MgCd3Se4 (P-43m) by vdW-DF3-opt1 (remark: doubtful: it includes the strain energy of another functional's geometry) => energy of mixing from CdSe and MgSe in the F-43m structure 1.496 meV/atom